{"compound": "N", "space_group": "C2221", "system": "at 0.5 GPa", "method": "HSE06+D3", "cell volume per atom [A^3/atom]": 19.4}
{"compound": "C2 Cr1", "space_group": "P6/mmm, no. 191", "system": "on the lattice of CrB2", "method": "LDA", "local orbital moment on the most magnetic species [Bohr magnetons]": -0.026}